Simulation summary

| formula | symmetry | case | functional | formation enthalpy [eV] |
|---|---|---|---|---|
| LaCuO3 (lanthanum copper oxide) | Imma | neutral Vac_O center (5-fold site), 40-atom host supercell, chemical potentials taken from the elemental phases | DFT-r2SCAN | 1.3 |